## CuFe2Zr3, thin (110)-oriented layer, around 9 angstroms thick, outermost copper swapped out for zinc
WC results
work function: 3.52 eV

## In2Zr6N(111) (space group Fm-3m), 20.6 Å slab
r²SCAN+SOC results
work function: 4.14 eV

## LaPd5Ag2 (space group I4/mmm), (100) surface, 8.3 Å film
AM05 results
work function: 3.92 eV

## CaMgIn (space group P4/nmm), (100) surface, 8.9 Å film
PBEsol results
work function: 3.29 eV

## BaNiCu2 (space group R-3m), (11-20) surface, 8.3 Å film
r²SCAN results
work function: 2.86 eV

## SnGaBiTe (space group R3m), nanosheet, 2 monolayers
LDA results
remark: doubtful
work function: 4.23 eV

## PtFeSc2(110) (space group P4/mmm), 9.0 Å slab
mBEEF results
work function: 3.59 eV

## KRuO3 (space group R-3m), (10-11) surface, 17.9 Å film
mBEEF results
work function: 3.55 eV

## RhCaGeSi2(100) (space group I4mm), 4.2 Å slab
r²SCAN results
work function: 4.31 eV

## NiCu5 (space group Amm2), (010) surface, 6.3 Å film
PBEsol results
work function: 4.56 eV

## AlIn3P4(11-20) (space group R-3m), 5.7 Å slab
r²SCAN+D4 results
work function: 4.81 eV

## Sc2YS3(11-20) (space group P-3m1), 7.4 Å slab
HSE06 results
work function: 2.84 eV

## TiRuRhIn (space group F-43m), (110) surface, 8.8 Å film
PBEsol results
work function: 4.46 eV

## Al2TaTi3C2(11-20) (space group P3m1), 7.6 Å slab
SG4 results
work function: 3.25 eV

## PtSbSe (space group Pmn21), (100) surface, 10.2 Å film
HSE06 results
work function: 4.78 eV

## ScCeSb(100) (space group I4/mmm), 8.8 Å slab
PBEsol results
work function: 3.21 eV

## HfZrAg (space group I4mm), (110) surface, 11.3 Å film
HSE06 results
work function: 3.70 eV

## Ni2SnSb (space group P-6m2), (11-20) surface, 5.9 Å film
r²SCAN results
work function: 4.55 eV

## MoNb2(001) (space group I4/mmm), 14.6 Å slab
r²SCAN results
work function: 3.78 eV

## L10 RhV(110), 21.0 Å slab
BEEF-vdW results
work function: 4.75 eV

## Al6CuNi2Rh3(001) (space group C2/m), 6.2 Å slab
r²SCAN results
work function: 4.91 eV

## Co5Ir4(100) (space group I4/mmm), 7.7 Å slab
LDA results
work function: 4.41 eV

## MgSr4Ba5(101) (space group P4/mmm), 8.6 Å slab
BEEF-vdW results
work function: 2.58 eV

## Pt5Fe(110) (space group P4/mmm), 5.8 Å slab
r²SCAN results
work function: 5.42 eV